Computed values

- amorphous In-Ga-Zn oxide (In:Ga:Zn = 1:1:4), Zn atom (bonded to 3 O and 1 H; to 4 O without the defect; 1.77 Å from the defect) at an O vacancy holding one H (charge +1; as H on metal; the missing O was bonded to 4 Zn; nearest metals Zn at 2.0 Å, Zn at 2.0 Å, Zn at 2.0 Å, Zn at 3.0 Å and Zn at 3.4 Å): HSE06 on r²SCAN geometries (remark: such values missed their lab check; a learned potential made the glass) C_Q (e²qQ/h) of ⁶⁷Zn -13.2 MHz
- the second transition state in the aqueous cleavage of the Ge-O bond of GeCl(OH)2-OGeH3 (a cluster model of GeO2) by water, 3 further explicit waters, in pure water, associative path; at this point: H transfer: B3LYP-D4/C-PCM d(Ge–O) for the bond to the leaving group 1.785 Å, magnitude of the imaginary vibrational frequency 554 cm-1
- rutile-type TiO2, (101) film at +3% biaxial strain, space group P1, the ideal rutile cell's axes: DFT (PBEsol) (remark: not checked against measurements; undoped rutile TiO2 comes out much too soft) average polar displacement of Ti along a 0.002 Å, mean Ti polar displacement along the b axis 0.001 Å, avg. Ti polar shift ∥ c 0.001 Å, ionic polarisation (point-charge model, formal valences) 0.5 μC/cm2
- reaction CrOF2(g) → CrOF(g) + F(g): CCSD(T)//ωB97X-D3(BJ) (remark: not checked against measurements; some of this molecule's thresholds have a large triples correction) energy required to break the bond at T = 0 K 5.06 eV
- HfO2(-111) (monoclinic, clean surface), C atom (in C3H8N; bonded to 3 H and N) of the adsorbed product of the step Hf(NEtMe)4 → Hf(NEtMe)3* + NEtMe*, θ = 0.76 nm⁻²: PBEsol ΔSCF on r²SCAN+rVV10 geometries (remark: its lab check passed, but had no case like this; the product may have lower forms) C 1s BE (vs. E_vac of the adsorbate-free surface, one-point calibration to experiment) 290.10 eV
- WO2I* → WOI* + O* on the Si-terminated tetragonal WSi2(112) surface: rev-vdW-DF2 (remark: this method puts whole depositions too far uphill; the surface itself rearranges) reaction energy with each species adsorbed separately 0.11 eV
- gaseous TaF5(PH3), name: pentafluoro(phosphine)tantalum: r²SCAN-D4//ωB97X-D3(BJ) (remark: not checked against measurements) VIE 11.51 eV, adiabatic IE to a weakly bound cationic complex of fragments 9.64 eV, vertical electron affinity EA_v 0.32 eV, adiabatic EA 0.81 eV, anion vertical detachment energy 1.60 eV
- Cu (space group Fm-3m), free-standing 0.76 nm thick (110) film, 6 atomic layers, 300 K, current along [1-10]: RPBE on rescaled r²SCAN geometries (remark: not checked against measurements) ballistic Landauer conductance per unit width at μ − E_F = -0.2 eV 11.9 G₀/nm, ballistic Landauer conductance per unit width at μ − E_F = -0.1 eV 12.1 G₀/nm, ballistic Landauer conductance per unit width at μ − E_F = +0.1 eV 12.6 G₀/nm, ballistic Landauer conductance per unit width at μ − E_F = +0.2 eV 12.5 G₀/nm
- interstitial F at the coincidence interface of Al3Sc(111) with two sheets of graphene, a single solute atom per 0.87 nm², 3:16 in-plane cell ratio, misoriented by 30°, graphene strained 1.8%/1.8%: r²SCAN+rVV10 (remark: not checked against measurements; an idealized interface, with no sites tried inside the graphene) segregation energy for the energetically preferred site, interstitial solute in bulk Al3Sc as reference (negative = stable segregation) -2.43 eV
- Pt2Si (space group I4/mmm), randomly placed Si atoms on Pt sites, 6.1 per 100 lattice sites, or 9% of the Pt sites: r²SCAN on PBEsol geometries (remark: even the perfect host changes shape in PBEsol, so it may not keep this structure; many defects may have changed form on relaxing; a cell changed shape, which a film might not allow) approx. Si share of PDOS(E_F) 12 %, approx. Pt share of PDOS(E_F) 88 %
- amorphous indium gallium zinc oxide with an atomic ratio of In:Ga:Zn = 3:1:2, O atom (neighbours Ga at 1.84 Å (which has 4 O), Zn at 1.95 Å (4 O), Ga at 1.96 Å (5 O); 2.96 Å from the defect) at an O vacancy (charge 0; the missing O was bonded to 1 In, 1 Ga and 2 Zn; nearest metals In at 1.4 Å, Zn at 1.8 Å, Zn at 2.6 Å, Ga at 3.0 Å and Ga at 3.6 Å): LAK ΔSCF on r²SCAN geometries (remark: not checked against measurements; a learned potential made the glass) O 1s core-level shift (CLS) from the mean O binding energy in the pristine film 0.26 eV
- H-terminated Si(001)-(2×1), neutral Pb atom on Si's site, cell area 2.36 nm²: HSE06-D3(BJ)//r²SCAN+rVV10 (remark: its k-points omit Γ, so the gap may be too wide) calculated gap of the thin slab with its surface states (with Pb in the sixth atomic layer) 1.76 eV, highest occupied level of the slab (with Pb in the sixth atomic layer, relative to vacuum) -5.23 eV, lowest unoccupied level of the slab (with Pb in the sixth atomic layer, relative to vacuum) -3.48 eV, calculated gap of the thin slab with its surface states (with Pb in the ninth atomic layer) 1.75 eV, highest occupied level of the slab (with Pb in the ninth atomic layer, relative to vacuum) -5.22 eV, lowest unoccupied level of the slab (with Pb in the ninth atomic layer, relative to vacuum) -3.48 eV
- gas-phase reaction MoI5 → MoI4 + I: ωB97M-V//PBE0-D3(BJ) (remark: unsure, as CCSD(T) disagrees) bond dissociation energy at 298 K (as an enthalpy) 31.0 kJ/mol, Gibbs free energy of reaction at 298 K and 1 bar -7 kJ/mol, Gibbs free energy of reaction at 500 K and 1 bar -34 kJ/mol, Gibbs free energy of reaction at 700 K and 1 bar -60 kJ/mol
- reaction of the HF2⁻ anion with Si(OSiH3)(OH)2–OH (model compound for SiO2) that cleaves the Si–O linkage in water, 3 additional explicit H₂O, etchant at 1 mol L⁻¹, associative reaction path: LC-ωPBE-D3(BJ)/SMD//B3LYP-D4 (remark: this method missed its lab check; the change with temperature is unreliable) log10(k_Eyring/s⁻¹) per bond at 80 °C with 1 mol/L etchant 3.4
- clean tungsten (110) surface, reaction Hf(NMe2)4 → Hf(NMe2)3* + NMe2* (Hf(NMe2)4 = tetrakis(dimethylamido)hafnium) at a full inhibitor layer of benzenethiol (bound by PhSH → C6H5* + S* + ½ H2; 2.0 per nm²), supercell area 1.48 nm², p_gas = 10 Pa: transition-state theory on r²SCAN+rVV10 (remark: not checked against measurements; the inhibitors move aside, over an unknown barrier; with estimated vibrations) log₁₀ of the Arrhenius prefactor for the surface reaction starting from the adsorbed state, in s⁻¹, at 250 °C 8.2, common logarithm of the forward reaction rate coefficient (per second, from the adsorbed state) at 250 °C -3.3
- amorphous Al2O3 with 7.2 F per nm², etch step *AlF + HF(g) → *AlF-F + H (on 1 O) (HF splitting its H-F bond), at a site with one Al that starts bonded to F at 1.78, O at 1.80, O at 1.88, O at 1.88 and O at 1.88 Å, 1.11 nm² cell: r²SCAN+rVV10 (remark: one patch of a glass that a learned potential made; one site of one small amorphous model; the surface is metastable, as it has a lower form; charges from the smooth valence density) Bader effective charge of the reacting O atom at the reaction's saddle point -1.59 e, Bader effective charge of the reacting Al atom at the reaction's saddle point 2.53 e, Bader effective charge of the reacting F atom at the reaction's saddle point -0.79 e, Bader effective charge of the reacting H atom at the reaction's saddle point 0.71 e
- AlN (space group #186), Al-site Mg at the (11-20) prism-plane stacking fault, 1/2[1-101] shift, net charge -1 in units of the elementary charge: HSE06 on r²SCAN geometries (remark: not checked against measurements) E_seg at the site nearest the fault plane, negative for binding -0.237 eV
- α-cristobalite SiO2(101) surface with 4.9 Si-H groups per nm², reaction Si-H* + Ru(tmm)(CO)3 → Si-Ru(CO)3(tmm·H)* (Ru(tmm)(CO)3 = tricarbonyl(trimethylenemethane)ruthenium), supercell area 1.63 nm², p_gas = 10 Pa: transition-state theory on rev-vdW-DF2//r²SCAN+rVV10 (remark: this method missed its lab check on sticking probabilities; with estimated vibrations) log10 of net reaction events per site per second at 150 °C, disregarding competing reactions -25.5, log10 of net reaction events per site per second at 250 °C, disregarding competing reactions -20.5, log10 of net reaction events per site per second at 350 °C, disregarding competing reactions -17.0, log10 of net reaction events per site per second at 450 °C, disregarding competing reactions -14.5
- HfZrO4 (space group Pc), Co on Hf's site, net spin 4 μB at charge +1 and 5 μB at charge 0, in a metastable form at charge +1: HSE06 hybrid DFT (remark: the same atoms are lower as another defect; may be a broken-symmetry spin state; the host itself traps this carrier about as well) (0/+1) donor level above the valence band 0.39 eV, (0/+1) donor level below the conduction band 5.22 eV
- near-interfacial C DB (three back bonds to Si) with added F in a stack of SiO2 on {0001}-oriented 4H-SiC, 1.0 Å into the 4H-SiC from its (000-1) carbon-face interface with SiO2 (interface 2): r2SCAN meta-GGA (remark: one site in one model; the site was built around H, so may be tight; a lower structure may be missing; not checked against measurements) binding energy (positive if bound) relative to interstitial F 7.3 Å into the 4H-SiC (Fermi level at the VBM of 4H-SiC) 3.80 eV, binding energy (positive if bound) relative to interstitial F 7.3 Å into the 4H-SiC (Fermi level at mid-gap of 4H-SiC) 3.88 eV, binding energy (positive if bound) relative to interstitial F 7.3 Å into the 4H-SiC (Fermi level at the CBM of 4H-SiC) 1.34 eV
- the gas-phase reaction SiMe(OMe)3 → Si(OMe)3 + Me: a collision-limit estimate on PBE0-D3(BJ) (remark: not checked against measurements) upper-limit estimate of log10(k_∞ / s⁻¹) at T = 200 °C -25.1, upper-limit estimate of log10(k_∞ / s⁻¹) at T = 300 °C -17.5, upper-limit estimate of log10(k_∞ / s⁻¹) at T = 400 °C -12.3
- amorphous SiCN:H dielectric whose H atomic fraction is 39% (represented by Si36N22C28H54), reaction Si-C + CH3OH → Si-OCH3 + H-C of one molecule with one Si-C bond, single site chosen for a low-energy transition state: bond length 1.96 Å, Si under attack with 1 N and 3 C neighbors, departing C with 1 H and 3 Si neighbors and angles to the bond of 102°, 111° and 121°: r²SCAN+rVV10 (remark: this method missed its lab check on reaction energies; the glass is a bond-switching model) net reaction energy E_rxn (reference: molecule in vacuum and empty glass matrix, negative values favorable) -1.43 eV
- initially clean NiSi(010) (Pnma setting, b the shortest axis) after adsorption of 10.6 H/nm², reaction 1/2 H2(g) → H(surface), 1.13 nm² supercell: rev-vdW-DF2//r²SCAN+rVV10 (remark: not checked against measurements; a rebuilt layer, which a real surface needn't reach; the starting surface has a lower form) mean reaction energy between zero coverage and this coverage -0.34 eV, avg. reaction energy, initial coverage 7.1 nm⁻², final coverage as stated -0.19 eV
- gas-phase reaction SeH(NEtMe) → SeH + NEtMe: a collision-limit estimate on ωB97M(2)//PBE0-D3(BJ) (remark: not checked against measurements) upper-limit estimate of log10(k_∞ / s⁻¹) at T = 200 °C -4.8, upper-limit estimate of log10(k_∞ / s⁻¹) at T = 300 °C -0.8, upper-limit estimate of log10(k_∞ / s⁻¹) at T = 400 °C 2.0